Calculated properties

PBEsol predicts that the P_Cu substitutional defect at the (112) symmetric [1-10]-tilt grain boundary in θ-CuAl₂ (area per solute atom of 0.83 nm²) (remark: not checked against measurements) has a segregation energy from a substitutional site in bulk CuAl2 (negative if bound) (most stable site) of -0.06 eV.